Simulation summary

- Ru (P63/mmc), Ni-O pair (Ni on Ru's site and interstitial O), 96-site supercell, 1.79 Å apart, sharing no host neighbours, O beside 3 Ru: DFT-r2SCAN d<sub>min</sub>(O-Ru) 1.91 Å